Simulation summary

BiYO₄ (P2/c) by mTASK => electron band mass 0.49 m_0
AlPS₃Se (P1) by mBJ => electron band mass 0.88 m_0
InGeO₃ (P3̄1m) by HLE16 => electron band mass 0.29 m_0
Sn₃ZnO₄ (Pmm2) by LDA => electron band mass 0.45 m_0
InLaS₂ (P6₃/mmc) by r2SCAN => electron band mass 0.66 m_0
MgCa₂H₆ (P3̄m1) by SCAN => electron band mass 0.49 m_0
AgCsTe (P6̄m2) by vdW-DF3-opt2 => electron band mass 0.07 m_0
Lu2MoO6 (I-42m) by PBEsol => electron band mass 2.48 m_0
MgNaAsO₄ (I4̄) by PBEsol => electron band mass 0.48 m_0
Al₃InPSb₃ (Pmm2) by r2SCAN => electron band mass 0.15 m_0
Al₂SeSBr₂ (P1̄) by r2SCAN+D3(BJ) (remark: doubtful) => electron band mass 0.47 m_0
ScSiTe₃ (P3̄1m) by r2SCAN+rVV10 => electron band mass 0.51 m_0